Calculations on substitutional Cs on the Ba site (Cs(Ba)) in Ba2LaRuO6 (space group P-1) (1 out of 6) with PBEsol (remark: not the ground state) yield a net spin magnetic moment per cell of 8 μ_B and a highest spin magnetic moment among all atomic sites of 1.483 μ_B.

With LDA, we obtain for Fe substituting for Ge in GeAs2Te4 (space group R-3m) (25% Fe) a net spin magnetic moment per cell of 4 μ_B and a highest spin magnetic moment among all atomic sites of 2.991 μ_B.

With BLYP, we obtain for substitutional Ag on the Mg site (Ag(Mg)) in geikielite (MgTiO3) (1 out of 8) a net spin magnetic moment per cell of 1 μ_B and a highest spin magnetic moment among all atomic sites of 0.400 μ_B.

Calculations on substitutional Bi on the Mo site (Bi(Mo)) (site 2 of 2) in Mo3VS6Se2 (space group P-6m2) (1 out of 9) with r²SCAN (remark: doubtful: the moment doesn't fit the electron count, so bands are partly filled on this k-mesh) yield a net spin magnetic moment per cell of 3.392 μ_B and a highest spin magnetic moment among all atomic sites of 1.078 μ_B.

Calculations on a neutral interstitial C atom (C(i)) in MnCo7 (space group Fm-3m) (supercell size: 32 atoms) with r2SCAN+rVV10 (remark: doubtful) yield a net spin magnetic moment per cell of 61.71 μ_B.

With r2SCAN+rVV10, we obtain for neutral interstitial Cl (Cl(i)) in KLiMnCl6 (space group P312) (supercell size: 27 atoms) a net spin magnetic moment per cell of 10 μ_B and a highest spin magnetic moment among all atomic sites of 3.406 μ_B.

With r²SCAN, we obtain for substitutional P on the Ge site (P(Ge)) in thortveitite-type Sc2Ge2O7 (space group C2/m) (1 out of 6) a net spin magnetic moment per cell of 1 μ_B and a highest spin magnetic moment among all atomic sites of 0.192 μ_B.

Calculations on Sb substituting for S (site 3 of 8) in Mg2HgZn5S8 (space group P3m1) (1 in 24) with PBEsol+U (remark: doubtful: the moment doesn't fit the electron count, so bands are partly filled on this k-mesh) yield a net spin magnetic moment per cell of 0.718 μ_B and a highest spin magnetic moment among all atomic sites of 0.168 μ_B.

Calculations on a neutral O-site vacancy (V(O)) (next to 1 Ni and 2 Pt) in CaNiPt3O8 (space group R-3m) (supercell size: 26 atoms) with r2SCAN+rVV10 yield a net spin magnetic moment per cell of 4 μ_B and a highest spin magnetic moment among all atomic sites of 1.699 μ_B.

Calculations on substitutional Br on the O site (Br(O)) (site 1 of 3) in SiO2 (space group C2/c) (dopant: Br, 8.33%) with PBEsol yield a net spin magnetic moment per cell of 1 μ_B and a highest spin magnetic moment among all atomic sites of 0.140 μ_B.

Calculations on substitutional In on the Mn site (In(Mn)) in Ca2MnO3 (space group P-3m1) (1 out of 4) with PBEsol (remark: doubtful) yield a net spin magnetic moment per cell of 14.04 μ_B.

With AM05, we obtain for Y substituting for Ca in RbCaH3 (space group Pm-3m) (7.14% Y) (remark: doubtful) a net spin magnetic moment per cell of 0.246 μ_B and a highest spin magnetic moment among all atomic sites of 0.089 μ_B.

With PBEsol+SOC, we obtain for neutral interstitial Mg (Mg(i)) in Mg6NiO8 (space group Fm-3m) (supercell size: 30 atoms) a net spin magnetic moment per cell of 2 μ_B, a highest spin magnetic moment among all atomic sites of 0.775 μ_B and a magnitude of the largest atomic orbital magnetic moment of 0.110 μ_B.

With PBEsol, we obtain for a neutral P interstitial in Al6BP7 (space group R3m) (42-atom cell) (remark: doubtful) a net spin magnetic moment per cell of 0.125 μ_B and a highest spin magnetic moment among all atomic sites of 0.031 μ_B.

Calculations on substitutional S on the F site (S(F)) (next to 1 Zn) in Fr2ZnF4 (space group I4/mmm) (1 out of 20) with HSE06 yield a net spin magnetic moment per cell of 1 μ_B.

Calculations on substitutional Ag on the Zn site (Ag(Zn)) in Be3ZnSe4 (space group P-43m) (1 out of 8) with r²SCAN yield a net spin magnetic moment per cell of 0.996 μ_B and a highest spin magnetic moment among all atomic sites of 0.136 μ_B.

Calculations on a neutral Zr-site vacancy (V(Zr)) in ordered Hf0.25Zr0.5Ti0.25O2 (space group C2/m) (supercell size: 36 atoms) with r²SCAN yield a net spin magnetic moment per cell of 4 μ_B and a highest spin magnetic moment among all atomic sites of 1.062 μ_B.

With vdW-DF, we obtain for a neutral Mg-site vacancy (V(Mg)) (site 6 of 6) in Mg14Ge5O24 (space group Pbam) (supercell size: 86 atoms) a net spin magnetic moment per cell of 2 μ_B and a highest spin magnetic moment among all atomic sites of 0.487 μ_B.

Calculations on substitutional P on the S site (P(S)) in LaSF (space group P4/nmm) (1 out of 8) with r2SCAN+D3(BJ)-ATM yield a net spin magnetic moment per cell of 1 μ_B and a highest spin magnetic moment among all atomic sites of 0.623 μ_B.

With PBEsol+D3, we obtain for a neutral Al-site vacancy (V(Al)) (site 4 of 5) in GaAl5P2As4 (space group P3m1) (supercell size: 48 atoms) (remark: doubtful: the moment doesn't fit the electron count, so bands are partly filled on this k-mesh) a net spin magnetic moment per cell of 1.11 μ_B and a highest spin magnetic moment among all atomic sites of 0.176 μ_B.

With HSE06, we obtain for Li substituting for V in MgV2O4 (space group I41/amd) (1 in 8) a net spin magnetic moment per cell of 0.001 μ_B and a highest spin magnetic moment among all atomic sites of 1.850 μ_B.

With r2SCAN+D3(BJ)-ATM, we obtain for Sn substituting for P in AlPO4 (space group Cmcm) (1 in 8) a net spin magnetic moment per cell of 1 μ_B and a highest spin magnetic moment among all atomic sites of 0.314 μ_B.

With r²SCAN, we obtain for N substituting for O in LuGaB2O6 (space group R-3) (8.33% N) a net spin magnetic moment per cell of 1 μ_B and a highest spin magnetic moment among all atomic sites of 0.504 μ_B.

With optB88-vdW, we obtain for substitutional Ag on the Mg site (Ag(Mg)) in Rb2MgMnF6 (space group P4/mmm) (1 out of 4) (remark: not the ground state) a net spin magnetic moment per cell of 19 μ_B and a highest spin magnetic moment among all atomic sites of 4.375 μ_B.